DFT results

Within r2SCAN + Boltzmann transport with a constant mean free path, B2 MgAu (Pm-3m) (r2SCAN structure) (remark: this method missed its lab check) is found to have an ordinary R<sub>H</sub> at 295 K (low-field limit, negative if electron-like) of -0.370 ×10⁻¹⁰ m³/C.

Within LAK on r2SCAN geometries, InP (F-43m) with 6.25% of the P atoms replaced by Te (1.2×10²¹ cm⁻³) (ordered neutral dopants, r2SCAN+rVV10 lattice parameters of the pristine host, spin-orbit coupling neglected) (remark: not checked against measurements; the sampled k-points may miss some valleys) is found to have a Fermi level position above the CBM (pristine host, same electron density, compensating jellium) of 0.907 eV.

Within PBE0-D3(BJ)//ωB97X-D3(BJ), the gas-phase ion-pair formation e⁻ + AlCl(NMe2) → Al(NMe2)⁺ + Cl⁻ + e⁻ (remark: not checked against measurements) is found to have a thermochemical threshold E<sub>th</sub>(0 K) of 7.61 eV.

Within rev-vdW-DF2, the band of the antisymmetric deformation of CH3 bonded to C (mixed with the scissor of CH2 bonded to C and N; 4 modes per cell) at the reacting site after the step O-H* + O-Hf(NEtMe)3* → (O)2Hf(NEtMe)2* + HNEtMe (earlier: Hf(NEtMe)4 binds at O-H and loses NEtMe as HNEtMe) on amorphous SiO2 with 4.1 OH per nm² (1.5 nm² cell) (remark: not checked against measurements; one small patch, and a learned potential made the glass; the product may have lower forms) is found to have an absolute IR intensity A per cell (E-field perpendicular to the surface) of 4.8 km/mol.

Interstitial Na in θ-Al2O3 (C2/m) (in the lowest form on its migration path) was studied in HSE06 hybrid DFT (remark: a rival form or path lies close; not checked against measurements), where its P<sub>min</sub> (q = +1, E<sub>F</sub> at VBM), lowest principal value of the elastic dipole tensor P<sub>ij</sub> (P > 0 for expansion) equals 3.2 eV, its middle principal elastic dipole moment at charge +1, Fermi level at VBM (sign convention: positive expands the crystal) equals 16.3 eV and its largest elastic dipole eigenvalue at charge +1, Fermi energy at the valence-band maximum (positive if the lattice expands) equals 21.4 eV.

Within HSE06 on r2SCAN geometries, an In atom (neighbours O at 2.06, 2.11, 2.16, 2.19 and 2.23 Å; nearest metal In at 3.22 Å; 4.35 Å from the defect) at an O vacancy (charge +1; the missing O was bonded to 3 In and 1 Ga; nearest metals In at 2.1 Å, In at 2.3 Å, Ga at 2.7 Å, In at 2.8 Å and In at 3.6 Å) in amorphous InGaZnO<sub>4</sub> quenched at 270 K/ps (remark: not checked against measurements; a learned potential made the glass; it may ionize in a larger cell; this method's Ga and In couplings were 30 to 70% too small in two measured radicals; the isotropic part lacks core polarization; this form is never the stable one in HSE06) is found to have a ¹¹⁵In isotropic hyperfine coupling constant of 150 MHz, a ¹¹⁵In HFCC (smallest-magnitude principal component) of 148 MHz, a ¹¹⁵In hyperfine interaction along the principal axis of second-strongest coupling of 148 MHz and a principal value of A(¹¹⁵In) with the largest magnitude of 153 MHz.

Within transition-state theory on HSE06-D3(BJ)//r2SCAN+rVV10, the reaction SiH2Cl2(g) → SiH2Cl* + Cl* (dissociative adsorption) at two top atoms that surface each other across a trough (bare Si and bare Si) on otherwise H-covered Si(110) (1.25 nm² cell) (remark: r2SCAN+rVV10 missed its lab check on barriers; a lower path may exist) is found to have a common logarithm of the rate constant in s⁻¹ for the adsorbed reactant to cross the barrier at 800 °C of 10.0 and a common logarithm of the rate constant in s⁻¹ for the adsorbed reactant to cross the barrier at 1000 °C of 10.3.

Within harmonic transition-state theory on r2SCAN+rVV10//rev-vdW-DF2, the reaction Ru(CH3)Cl3* + H* → RuCl3* + CH4* on Al-terminated RuAl(100) (remark: the same calculation in rev-vdW-DF2 missed its lab check on barriers; a bond is so stretched that an adsorbate may be little more than its pieces) is found to have a log10(k<sub>rev</sub>/s⁻¹) at 300 °C, per site at unit coverages of 6.4.

Within LAK ΔSCF on r2SCAN geometries, an O atom (neighbours Ga at 1.88 Å (which has 5 O), Ga at 2.05 Å (5 O), In at 2.10 Å (5 O), In at 2.37 Å (6 O)) in amorphous oxide of In and Ga in the atomic ratio 1:1 (defect-free, melt-quenched sample 3) (remark: not checked against measurements; a learned potential made the glass) is found to have a core-electron binding energy shift ΔCEBE of O 1s from the O mean in the defect-free film of 0.11 eV.

Within transition-state theory on r2SCAN+rVV10, the reaction Ru(tmm)(CO)3 → C7H5O3Ru* + H* (by C-H scission; Ru(tmm)(CO)3 = tricarbonyl(trimethylenemethane)ruthenium) at a full inhibitor layer of butanal (bound by butanal → C4H7O* + ½ H2; 3.8 per nm²), less one molecule per cell, on bare Ru(0001) surface (1.57 nm² periodic slab, gas held at 10 Pa) (remark: not checked against measurements; an unconfirmed saddle; assumes that the H is carried off; the inhibitors move aside, over an unknown barrier; with estimated vibrations) is found to have a log10 of the site-normalised net rate (s⁻¹) at 150 °C, parallel reactions not considered of 2.6, a log10 of the site-normalised net rate (s⁻¹) at 250 °C, parallel reactions not considered of 1.9 and a log10 of the site-normalised net rate (s⁻¹) at 350 °C, parallel reactions not considered of 1.4.

the reaction AlF<sub>2</sub>Br(g) + e⁻ → AlFBr⁺(g) + F⁻(g) + e⁻ was studied in ωB97M-V//ωB97X-D3(BJ) (remark: not checked against measurements), where its thermochemical threshold E<sub>th</sub>(0 K) equals 11.21 eV.

The reaction Si-CH3 + HCl → Si-Cl + CH4 of one molecule with one Si-CH3 bond in amorphous carbon-doped silicon oxide (SiCOH) with a methyl/Si molar ratio of one third (represented by Si<sub>30</sub>C<sub>10</sub>O<sub>55</sub>H<sub>30</sub>) (at one 1.84 Å bond picked for a low transition state, with the attacked Si bonded to 3 O and 1 C, and the leaving C to 3 H and 1 Si at angles of 110°, 111° and 112° to the bond, before the molecule comes) was studied in r2SCAN+rVV10 (remark: the glass is a bond-switching model), where its net Bader charge of the silicon atom under attack equals 3.15 e and its atoms-in-molecules (AIM) net charge of the leaving carbon equals -0.78 e.

Within transition-state theory on r2SCAN+rVV10, the reaction O-H* + Ru(tmm)(CO)3 → O-Ru(CO)3(tmm·H)* (Ru(tmm)(CO)3 = tricarbonyl(trimethylenemethane)ruthenium) at a full inhibitor layer of 3-hexyne (bound by hexyne + H* → C6H11*; 3.0 per nm²), less one molecule per cell, on hydroxylated m-ZrO<sub>2</sub>(-111) slab carrying 4.5 bridging OH per nm² (1.33 nm² periodic slab, gas held at 10 Pa) (remark: not checked against measurements; the reference layer relaxed to a lower form; with estimated vibrations) is found to have an Arrhenius activation energy for reaction from the adsorbed state (250 °C) of 1.48 eV, a log10 of the prefactor of the reaction from the adsorbed state in s⁻¹ at 250 °C of 13.1, a log10 of the first-order rate constant for reaction of the adsorbed species, in s⁻¹, at 250 °C of -1.2, a log10 k<sub>r</sub> (reverse reaction, k<sub>r</sub> in s⁻¹) at 250 °C of 0.7 and a log10 of the site-normalized forward reaction rate in s⁻¹ at 250 °C, treating the reaction as irreversible of -9.4.

Within r2SCAN+rVV10, a (001)-oriented ferroelectric KNbO<sub>3</sub> film (P4mm) sandwiched between short-circuited TiC(001) electrodes (16 cation planes thick, ending in NbO2 below and KO above, rock-salt TiC strained to fit the film, abrupt single-domain model) (remark: not checked against measurements; the electrode is strained by up to 8.1%; sensitive to the k-mesh; carriers spilled into the film in r2SCAN+rVV10, so barriers and fields reflect a pinned band edge, not the interface) is found to have a change in mean electron barrier of both interfaces on polarization reversal (P<sub>up</sub> − P<sub>down</sub>) of -0.07 eV.

Within HSE06 hybrid DFT, an extra O atom at an interstitial site in a stack of amorphous HfO<sub>2</sub> between TaN(001) electrodes (6.6 Å from the electrode surface plane at interface 1, inside amorphous HfO<sub>2</sub>, 8.0×10¹³ cm⁻²) (remark: one site in one model; the defect moves or rebonds away from this site; includes a wider rearrangement of the stack; only one void was searched; not checked against measurements) is found to have an E^f at E<sub>F</sub> of the metal electrode, vs. O<sub>2</sub> molecules of -3.76 eV.

An O atom (bonded to 1 In, 1 Ga and 2 Zn at 1.95 to 2.24 Å) in amorphous In-Ga-Zn-O (In:Ga:Zn = 3:1:2) (defect-free, melt-quenched sample 2) was studied in HSE06 on r2SCAN geometries (remark: such values missed their lab check; a learned potential made the glass), where its ¹⁷O quadrupole coupling C_Q (eQV_zz/h) equals 1.42 MHz.